1. tetragonal Au4 Mn1 [I4/m, #87]: r2SCAN smallest gold–gold separation d_min 2.85 angstrom, first-neighbor distance r(Mn–Au) 2.86 angstrom
2. double perovskite Sr2CoTeO6: r2SCAN+U first-neighbor distance r(Te–O) 1.93 angstrom, first-neighbor distance r(Co–O) 2.10 angstrom, first-neighbor distance r(Sr–O) 2.53 angstrom
3. Li2RuSnN [P4/mmm]: r2SCAN first-neighbor distance r(Ru–N) 1.90 angstrom, first-neighbor distance r(Li–N) 2.08 angstrom, first-neighbor distance r(Li–Sn) 2.82 angstrom
4. monoclinic In1 O6 Sr2 Ta1 [C2/m, #12]: r2SCAN first-neighbor distance r(Ta–O) 1.98 angstrom, first-neighbor distance r(In–O) 2.15 angstrom, first-neighbor distance r(Sr–O) 2.50 angstrom